Ag2AlBS4 (space group I-4), (001) biaxial strain, ε = +1.5% by r²SCAN -> volume per atom 18.8 Å^3/atom
RePt3 (space group I4/mmm) by MACE-MPA-0 (machine-learned potential) (remark: without LO-TO splitting) -> ω_max(Γ) 165 cm^-1
Ca2Mg3Au (space group R-3m) by optPBE-vdW -> formation enthalpy -0.36 eV per atom
SnZn4Se5 (space group Imm2), (001) biaxial strain, ε = +0.5% by PBEsol (remark: without LO-TO splitting) -> ω_max(Γ) 224 cm^-1
HfPt2Ga (space group P63/mmc) by HSE06 -> DOS within ~0.2 eV of E_F 0.303 states/eV per atom
WB2 (space group R-3m) by r²SCAN -> formation enthalpy -0.34 eV per atom
WMo3SSe7 (space group P3m1), at a pressure of 3 GPa by r2SCAN+D3(BJ) -> unit-cell parameter a 3.253 angstrom, c 24.98 angstrom, ρ 7.662 g cm⁻³, mean NN distance 2.494 angstrom, minimum distance from S to its nearest neighbors 2.408 angstrom, largest S–ligand distance in the first coordination shell 2.408 angstrom
MgCd2Bi2 (space group P-3m1) by MACE-MPA-0 (machine-learned potential) -> bulk modulus B_0 36 GPa